First-principles data

1. Tl2Pu2TeSe6 [C2/m, monoclinic]: r2SCAN+rVV10 nearest neighbours (Te–Se) 2.81 Å, nearest neighbours (Pu–Se) 2.91 Å, nearest neighbours (Tl–Se) 3.25 Å
2. Cs2PaOBr5 [I4mm, tetragonal]: r2SCAN+rVV10 shifted to the HSE06 gap refractive index at long wavelengths 1.78, electronic permittivity 3.17, refractive index at 589 nm 1.82, birefringence at long wavelengths 0.001, birefringence at 589 nm 0.003, Abbe number 30